DFT results

Task: estimate the r²SCAN result for a Zn atom (bonded to 4 O; 3.12 Å from the defect) at interstitial H (charge +1; as a hydroxyl; nearest metals Zn at 2.5 Å, In at 2.5 Å, In at 2.7 Å, In at 2.7 Å and In at 2.8 Å) in a-In-Zn-O (cation ratio In:Zn = 1:2) (remark: not checked against measurements; a learned potential made the glass; without the cell's charged background, about 0.2 eV higher per unit of positive charge; with the core hole its sign may differ).
Answer: Zn 1s binding energy shift without final-state effects, relative to the Zn average in the defect-free film 0.60 eV and initial-state contribution to the Zn 1s binding energy shift, referenced to the same atom with no defect present 0.09 eV

Q: What does ωB97M-V//ωB97X-D3(BJ) give for the gas-phase ion-pair formation e⁻ + TiF2(NMe2)2 → TiF2(NMe2)⁺ + NMe2⁻ + e⁻ (remark: not checked against measurements)?
A: The thermochemical threshold at 0 K is 10.13 eV.